DFT results

- Sn2GeSe3 (P3m1), -1.6% biaxial strain in the (11-20) plane: PBEsol ε$_{⊥}$ (normal to the (11$\bar{2}$0) plane) 1.013 %
- ordered Cd$_{0.25}$Zn$_{0.75}$O (R3m), -0.8% biaxial strain parallel to (11$\bar{2}$0): HSE06 ε$_{⊥}$ (normal to the (11$\bar{2}$0) plane) 0.823 %
- intermetallic InAuNiSn (P3m1), +1.5% biaxial strain parallel to (11$\bar{2}$0): r2SCAN ε$_{⊥}$ (normal to the (11$\bar{2}$0) plane) -1.941 %
- zirconium selenide Zr$_{2}$Se (P6$_{3}$/mmc), +0.5% biaxial strain parallel to (11$\bar{2}$0): r2SCAN ε$_{⊥}$ (normal to the (11$\bar{2}$0) plane) -0.457 %
- barium calcium silver arsenide BaCaAg$_{2}$As$_{2}$ (P$\bar{3}$m1), +1% biaxial strain parallel to (11$\bar{2}$0): r2SCAN ε$_{⊥}$ (normal to the (11$\bar{2}$0) plane) -0.575 %
- barium scandium zirconium oxide Ba$_{3}$Sc$_{2}$ZrO$_{9}$ (P$\bar{3}$m1), +3% biaxial strain parallel to (11$\bar{2}$0): r2SCAN ε$_{⊥}$ (normal to the (11$\bar{2}$0) plane) -2.310 %